Simulation summary

Ti$_2$KF$_6$ (P4/nmm) by r²SCAN => largest atomic moment 1.15 μB, magnetisation 0.26 T, lead of parallel spins over the best other order 5 meV per magnetic atom
Hf$_2$Eu$_2$O$_5$S$_2$ (I4/mmm) by PBEsol => energy to lift an f electron into the empty bands, in the Hubbard-I limit 8.6 eV